crystal, space group, system, method, remark, result
MgTiF6 (magnesium fluorotitanate), "R-3, no. 148", -, HSE06, -, calculated direct gap Eg^dir 7.05 eV
ZnGeBr2F2, C2, -, r²SCAN+rVV10, -, formation energy per atom -1.54 eV atom⁻¹
La7Lu, "Fm-3m, no. 225", -, LDA, -, theoretical density 7.58 g/cm³; density of states at the Fermi level 1.43 per eV per atom
Al2SbY5, "Cmcm, no. 63", -, r2SCAN, -, V/N 27.7 Å³/atom
Bi2CoHf6, "P-62m, no. 189", -, PBEsol with the coupling to phonons, -, Sommerfeld constant γ 17.72 mJ/(mol K²)
AuNaSe, "Cmcm, no. 63", start: r²SCAN, G0W0 from r²SCAN, -, smallest direct energy gap from single-shot GW with r²SCAN orbitals and eigenvalues 3.36 eV; G₀W₀/r²SCAN gap difference Eg(direct) − Eg(fundamental) 0.35 eV
Ca2NNa, "P63/mmc, no. 194", -, "phonons alone in PBEsol, at 300 K", -, electron mean free path at 300 K 26.0 nm
wadeite-type K2O9Si3Ti, -, -, HSE06, without LO-TO splitting, highest optical phonon frequency at Γ 1178 cm-1